Simulation summary

Formula & Space group & expt. & Method & ΔE_f [eV/atom] \\
\hline
Sr4TeO3 & Pm-3m & - & DFT (LDA) & -2.14 \\
TiVGe2 & P4/mmm & - & DFT-r2SCAN & -0.21 \\
CsCl-type ruthenium monosilicide & Pm-3m & RuSi (phase not stated): formation enthalpy -84.098 kJ/mol & DFT-PBEsol & -0.72 \\
Hf2TiC3 & Immm & - & DFT (LDA) & -0.94 \\
TaNbCN & P3m1 & - & WC & -0.43 \\
PbZnS2 & P-4m2 & - & DFT-PBE & -0.50 \\
HfSnTe4 & I-4 & - & DFT (LDA) & -0.17 \\
IrCu & P4/mmm & - & DFT-PBE & 0.28 \\
K4ICl3 & Pm-3m & - & PET-OMAD-S (machine-learned potential) & -1.84 \\
CuSn3 & P4/mmm & - & DFT-PBE & 0.10 \\
Zn3STe2 & I-4m2 & - & DFT-PBEsol & -0.49 \\
Nb6SnPb & Pm-3 & - & DFT-r2SCAN & -0.10 \\